Q: What does HSE06 (relaxed in HSE06) give for interstitial O in non-crystalline Ga-Zn oxide of metal ratio Ga:Zn = 5:1 (site hosting a peroxide anion at net defect charge 0, cation–O distances 1.98 Å (Ga) and 2.02 Å (Zn) for one atom, 1.89 Å (Ga) and 2.06 Å (Zn) for the other, electron chemical potential at the CBM, ½O₂ reference state) (remark: a learned potential made the glass; not checked against measurements, and a related check on crystals missed; one site in one model; includes a lasting rearrangement of the glass)?
A: The E_form, charge state 0 is 0.90 eV.

Q: What does rev-vdW-DF2 give for CH₃O adsorbed on Mo(110) already carrying 5.3 Cl adatoms per square nanometre (periodic surface cell of 1.12 square nanometres) (remark: this method missed its lab check on clean surfaces)?
A: The formation energy relative to CH₄(g), H₂O(g) and H₂(g) is -0.12 eV and the adsorption energy relative to that on the clean surface (positive = destabilized) is 0.41 eV.

Q: What does rev-vdW-DF2 give for CH₃C(O)O adsorbed on the Ir(100) surface (remark: this method missed its lab check)?
A: The formation energy relative to CH₄(g), H₂O(g) and H₂(g) is 1.22 eV.

Task: estimate the rev-vdW-DF2 result for adsorbed O atom on CH₃-precovered Ru(0001), CH₃ precoverage 5.9 × 10¹⁴ cm⁻² (periodic surface cell of 1.02 square nanometres) (remark: this method missed its lab check on clean surfaces).
Answer: ΔE_form (ref. H₂O(g) and H₂(g)) -0.38 eV and adsorption energy relative to that on the clean surface (positive = destabilized) 0.25 eV

Task: estimate the optB88-vdW//rev-vdW-DF2 result for CHCHCH adsorbed on the Rh(100) surface (remark: the same calculation in rev-vdW-DF2 missed its lab check).
Answer: ΔE_form (ref. CH₄(g) and H₂(g)) 2.23 eV

Task: estimate the RPBE//rev-vdW-DF2 result for H adsorbed on the Si-terminated (112) surface of tetragonal WSi₂ with 16.9 preadsorbed F atoms per nm² (periodic surface cell of 1.24 square nanometres) (remark: the same calculation in rev-vdW-DF2 missed its lab check on clean surfaces; the surface itself rearranges; the layer rearranges into a lower form than its reference; the layer has a lower arrangement that the search missed; may include a further rebuilding of the surface).
Answer: formation energy w.r.t. H₂ gas -0.13 eV and adsorption energy relative to that on the clean surface (positive = destabilized) 0.39 eV

Task: estimate the RPBE//rev-vdW-DF2 result for Zr(CH3CH(CH2)CH3)Cl3 adsorbed on Al-terminated D023-ZrAl3(110) (remark: the same calculation in rev-vdW-DF2 missed its lab check).
Answer: E_form using solid Zr and CH₄, HCl and H₂ gases as references -1.72 eV

Task: estimate the HSE06 result for interstitial Si near the interface of SiO2 on Si(001) (model 3) (1.0 Å into the amorphous SiO2 from interface 1, bonded to 3 O at charge +2, bonded to 1 H + 3 Si at charge 0, Fermi level at the VBM of Si, against Si) (remark: one site in one model; includes a wider rearrangement of the stack; the defect moves or rebonds away from this site; not checked against measurements).
Answer: E_form(q = 0) 1.12 eV

Task: estimate the r2SCAN result for interstitial indium near the interface between amorphous Al₂O₃ and the underlying amorphous InGaZn₄O₇ (4.6 Å into the amorphous Al2O3 from interface 1, bonded to 5 O at charge +3, bonded to 1 Al + 3 O at charge +1, Fermi level at the VBM of amorphous InGaZn4O7, against tetragonal In) (remark: one site in one model; not checked against measurements).
Answer: E_form(q = +1) -0.20 eV

Q: What does r2SCAN give for nitrogen vacancy near the Si₂N₂O/Si(001) interface (0.2 Å into the Si from interface 1, at a site bonded to 3 Si, Fermi level at the VBM of Si, against N2 molecules) (remark: one site in one model; the defect moves or rebonds away from this site; not checked against measurements)?
A: The E_form(q = +1) is 3.59 eV.

Q: What does HISS give for the C vacancy near the interface of a SiO₂ layer on 4H-SiC(1-100) (1.2 Å into the 4H-SiC from interface 2, at a site bonded to 4 Si, Fermi level at the VBM of 4H-SiC, against graphite) (remark: one site in one model; not converged with the cell's size; not checked against measurements)?
A: The E_form(q = +2) is 1.69 eV.

Task: estimate the r2SCAN+rVV10//rev-vdW-DF2 result for AlH(dmap) adsorbed on Al/Cu-terminated η2-CuAl(001) (axes b < c < a) (dmap: 1-dimethylamino-2-propoxide) (remark: the same calculation in rev-vdW-DF2 missed its lab check).
Answer: energy of formation from Al(s), CH₄(g), H₂O(g), NH₃(g) and H₂(g) 1.90 eV

Task: estimate the r2SCAN result for N replacing O near the interface of an amorphous HfO₂ layer on amorphous SiO₂ (1.3 Å into the amorphous HfO2 from interface 1, at a site bonded to 3 Hf, Fermi level at the VBM of amorphous HfO2, against N2 molecules and O2 molecules) (remark: one site in one model; includes a wider rearrangement of the stack; an unsure charge correction; not checked against measurements).
Answer: E_form(q = +3) 1.93 eV

Q: What does HISS give for the O interstitial near the interfaces of a Hf₀.₅Zr₀.₅O₂/SiO₂/Si(001) gate stack (1.9 Å into the amorphous Hf0.5Zr0.5O2 from interface 3, the second interface of SiO2 with Hf0.5Zr0.5O2, bonded to 1 Hf + 1 O + 1 Zr at charge 0, bonded to 1 Hf + 1 Zr at charge -2, Fermi level at the VBM of Si, against O2 molecules) (remark: one site in one model; not converged with the cell's size; not checked against measurements)?
A: The E_form(q = 0) is 0.73 eV.

Task: estimate the optB88-vdW//rev-vdW-DF2 result for adsorbed CH₃CH₂CH₂ on Al/Ru-terminated RuAl(110) (remark: the same calculation in rev-vdW-DF2 missed its lab check).
Answer: ΔE_form (ref. CH₄(g) and H₂(g)) 1.41 eV

Task: estimate the optB88-vdW//rev-vdW-DF2 result for CH₃CH₂CH₂CH₂ adsorbed on the Si-terminated HfSi(210) surface (b < c < a) (remark: the same calculation in rev-vdW-DF2 missed its lab check).
Answer: ΔE_form (ref. CH₄(g) and H₂(g)) 2.13 eV